Calculated properties

Calculations on glassy Si–B–O–N (33.5 at.% Si, 5.9 at.% B, 30.3 at.% O and 30.3 at.% N) with r2SCAN+rVV10 (remark: a learned potential made the glass) yield a density ρ of 2.646 g/cc, a Young's modulus E of 153 GPa, an average cation coordination number of 3.85, an average bond length of 1.661 Å and a ΔE_f of -1.86 eV/atom. With r2SCAN+rVV10, we obtain for amorphous Zr58Hf31Ti11 oxide (remark: a learned potential made the glass) a density ρ of 6.575 g/cc, a Young's modulus E of 146 GPa, an average cation coordination number of 6.51, an average bond length of 2.108 Å and a ΔE_f of -3.64 eV/atom. Calculations on glassy Si–Y–O–N (28.2 at.% Si, 12.1 at.% Y, 29.8 at.% O and 29.8 at.% N) with r2SCAN+rVV10 (remark: a learned potential made the glass) yield a density ρ of 3.647 g/cc, a Young's modulus E of 132 GPa, an average cation coordination number of 4.73, an average bond length of 1.976 Å and a ΔE_f of -2.25 eV/atom. Calculations on amorphous Ge50S34Se16 with r2SCAN+rVV10 (remark: a learned potential made the glass) yield a density ρ of 4.065 g/cc, a Young's modulus E of 34.5 GPa, an average CN of 2.98, an average bond length of 2.405 Å and a ΔE_f of -0.148 eV/atom. With r2SCAN meta-GGA, we obtain for Fe₄₅Co₃₅B₁₅Zr₅ metallic glass (remark: a learned potential made the glass) a density ρ of 7.756 g/cc, an average CN of 12.3, an average bond length of 2.511 Å and a ΔE_f of -0.00283 eV/atom. With r2SCAN meta-GGA, we obtain for Fe₆₀Co₂₀B₁₄Zr₆ metallic glass (remark: a learned potential made the glass) a density ρ of 7.596 g/cc, an average CN of 12.3, an average bond length of 2.536 Å and a ΔE_f of 0.00275 eV/atom. With r2SCAN+rVV10, we obtain for glassy Si24.5Al6.8Na6.4O62.3 (remark: a learned potential made the glass) a density ρ of 2.334 g/cc, a Young's modulus E of 64.9 GPa, an average cation coordination number of 4.30, an average bond length of 1.851 Å and a ΔE_f of -2.95 eV/atom. With r2SCAN meta-GGA, we obtain for amorphous Co66B28Ta6 (remark: a learned potential made the glass) a density ρ of 9.082 g/cc, an average CN of 11.9, an average bond length of 2.391 Å and a ΔE_f of -0.0450 eV/atom.